First-principles data

## Sc2SSeH2 in P-3m1
GGA-PBEsol results
remark: doubtful
static relative permittivity: 21.3

## trigonal Ge$_4$Si$_3$C in P3m1
OFR2 results
formation enthalpy: 0.31 eV atom⁻¹

## orthorhombic francium sodium thallium chloride (Fr$_2$NaTl$_3$Cl$_6$) in Amm2
r²SCAN results
ρ$_{calc}$: 4.776 g/cc
nearest-neighbor distance averaged over all atoms: 3.046 Å
lattice parameter along the a axis: 6.498 Å
b: 6.624 Å
lattice parameter c: 20.92 Å
mean radius of the first coordination shell around the sodium site: 2.642 Å

## tetragonal Nb$_2$Ni intermetallic in I4/mcm
HSE12 results
density of states within about 0.2 eV of the Fermi energy: 0.773 states/eV per atom
arithmetic mean of the Voigt and Reuss shear moduli: 57.05 GPa
aggregate Young's modulus Y (VRH): 157.2 GPa
C$_{11}$: 293.4 GPa
C$_{12}$: 212.2 GPa
C$_{13}$: 138.9 GPa

## tetragonal RbSrBi intermetallic in P4/nmm
WC results
mean atomic volume: 46.6 Å^3/atom

## monoclinic molybdenum tin oxide (MoSnO$_2$) in C2/m
HSE12s results
largest local spin magnetic moment μ$_{spin}$: 1.946 μ_B

## monoclinic In$_3$AlSb$_2$As$_2$ in C2
HSE results
formation enthalpy: -0.32 eV atom⁻¹

## BeSnPAs in I212121
HSE03 results
directional harmonic mean hole mass ⟨1/m$_h$*⟩⁻¹: 0.208 m_e
arithmetic mean of the Voigt and Reuss shear moduli: 51.09 GPa
aggregate Young's modulus Y (VRH): 124.5 GPa
isotropic Poisson ratio (VRH): 0.219
polycrystalline P-wave velocity: 5.533 km s⁻¹
transverse acoustic velocity v$_T$ in polycrystalline form: 3.321 km s⁻¹

## high-temperature hexagonal BaAl$_2$O$_4$
r2SCAN+D3(BJ) results
ε$_∞$ (isotropic average): 2.866
orientationally averaged refractive index in the long-wavelength limit: 1.693
birefringence Δn (n$_e$ − n$_o$): 0.010
experiment: BaAl2O4 (P63): refractive index = 1.683 (at 589 nm)

## tetragonal Ta$_2$Hf$_5$ intermetallic in I4/mmm
GGA-PBEsol results
mean atomic volume: 20.5 Å^3/atom

## Sc6YBiO12 in R-3
r²SCAN results
lowest zone-center optical phonon frequency (negative if imaginary): 33.59 cm-1

## orthorhombic Mg$_2$Rh$_3$In intermetallic in Cmmm, uniaxial [100] strain of -2.25%, laterally clamped
r²SCAN results
remark: without LO-TO splitting
highest optical phonon frequency at Γ: 325 cm-1